First-principles data

Task: estimate the r2SCAN result for Ba6Mn5OS15 (C2221).
Answer: volume 22.5 Å³/atom

Task: estimate the r2SCAN+U shifted to the HSE06 gap result for La3FeO6 (Cmc21).
Answer: onset of direct absorption at 1 per μm 4.86 eV, computed onset above band gap 0.56 eV, onset of direct absorption at 10 per μm 5.00 eV, direct absorption at 589 nm 0.00 per μm and efficiency of an ideal solar cell 0.5 μm thick by direct absorption 0.0 %

Q: What does r2SCAN give for Ca2Pd5Sb2 (P4/mmm)?
A: The mean Bader charge (Ca) is 1.43 e, the mean Bader charge (Pd) is -0.57 e and the mean Bader charge (Sb) is 0.00 e.

Q: What does r2SCAN give for Sc4Ag2GaAl (R-3m)?
A: The unscreened plasma energy of free electrons is 3.07 eV, the lowest plasmon is 12.80 eV, the sunlight absorbed by an opaque piece is 49 %, the daylight through a 10 nm film is 31 %, the width of hyperbolic range is 0.00 eV and the mean interband ε2 from 800 to 2500 nm is 24.

Q: What does r2SCAN give for Cs2RbRuO4 (C2)?
A: The mean Bader charge (Cs) is 0.85 e, the mean Bader charge (Rb) is 0.85 e, the mean Bader charge (Ru) is 1.78 e and the mean Bader charge (O) is -1.08 e.

Q: What does r2SCAN+rVV10 give for Tl2MnNp2Se6 (C2/m)?
A: The volume is 29.8 Å³/atom.

Task: estimate the r2SCAN shifted to the HSE06 gap result for KCaVO4 (Cmcm).
Answer: onset of direct absorption at 1 per μm 5.30 eV, computed onset above band gap 0.01 eV, onset of direct absorption at 10 per μm 5.58 eV, direct absorption at 589 nm 0.00 per μm and efficiency of an ideal solar cell 0.5 μm thick by direct absorption 0.0 %

Task: estimate the r2SCAN+U result for SrUF6 (Fm-3m).
Answer: energy of formation -4.03 eV/atom

Q: What does r2SCAN give for α-manganese selenide (Fm-3m)?
A: The largest spin moment within a sphere is 4.37 μB.

Task: estimate the r2SCAN result for Sr2Cu2CoO2Se2 (I4/mmm).
Answer: electrons per atom (filled shells, Se 4p) 5.1 and band centre from the valence band top (filled shells, Se 4p) -3.70 eV

Task: estimate the r2SCAN+rVV10 result for La2AuInTe5 (Cmc21).
Answer: electron density of states mass 0.28 m_e, effective density of conduction states at 300 K 3.7e+18 per cm³, distance to the next conduction band 0.48 eV, hole mass 0.82 m_e, hole density of states mass 1.7 m_e and effective density of valence states at 300 K 5.7e+19 per cm³

Task: estimate the r2SCAN result for Gd(SeO3)Cl (Pnma).
Answer: hole mass (along a) 3.0 m_e, hole mass (along c) 6.3 m_e and hole mass (along b) 8.8 m_e

Q: What does HSE06 give for Rb2HgF8 (C2/m)?
A: The sizes of the largest moments within atomic spheres (Hg) is 0.60 μB and the sizes of the largest moments within atomic spheres (F) is 0.24 μB.

Task: estimate the r2SCAN+rVV10 shifted to the HSE06 gap result for TlPbYCl6 (P-31c).
Answer: refractive index at 589 nm (across c) 1.93 and refractive index at 589 nm (along c) 1.88

Task: estimate the r2SCAN+rVV10 shifted to the HSE06 gap result for Tl2CaThTe4 (P2/m).
Answer: refractive index at long wavelengths 2.94, electronic permittivity 8.64, refractive index at 589 nm 3.46, birefringence at long wavelengths 0.146, birefringence at 589 nm 0.209 and onset of direct absorption at 1 per μm 2.20 eV

Task: estimate the r2SCAN result for ordered Hf0.75Ti0.25Rh (P4/mmm).
Answer: wavelength (dip in reflectance) 510 nm and reflectance (dip in reflectance) 35 %

Q: What does r2SCAN+rVV10 give for C14H10CoN8O2 (C2/m)?
A: The density is 1.64 g/cm³.

Task: estimate the r2SCAN result for La2Al3 (Fdd2).
Answer: colour CIELAB (L*) 82, colour CIELAB (a*) -1, colour CIELAB (b*) 2 and colour CIELAB (C*) 3

Task: estimate the r2SCAN result for Ta4NbSn2 (R-3m).
Answer: computed band gap with spin-orbit coupling 0.00 eV

Task: estimate the r2SCAN+U result for Ni3Sb(PO4)4 (Pm).
Answer: states at the Fermi level 0.074 per eV per atom

Q: What does r2SCAN give for pyrochlore Hg2Ta2O7?
A: The computed band gap is 1.07 eV.
Measurements on it find a band gap of 1.8 eV (n-type electrode).

Q: What does r2SCAN give for Cu3FeS4 (I-42m)?
A: The field gradient Vzz (Fe) is 0.54 ×10²¹ V/m², the field gradient's asymmetry (Fe) is 0.00, the field gradient Vzz (S) is -0.27 ×10²¹ V/m², the field gradient's asymmetry (S) is 0.19, the quadrupole coupling size (S) is 0.461 MHz and the highest NQR line (S) is 0.232 MHz.

Q: What does r2SCAN give for TaRu2Pd (P4/mmm)?
A: The interband ε2 (0.5 eV) is 59, the interband ε2 (0.75 eV) is 39, the interband ε2 (1 eV) is 37, the interband ε2 (1.25 eV) is 27, the interband ε2 (1.5 eV) is 29 and the interband ε2 (2 eV) is 40.

Q: What does r2SCAN+U give for Fr2MoF5 (P4/mmm)?
A: The net moment is 0.00 μB/atom.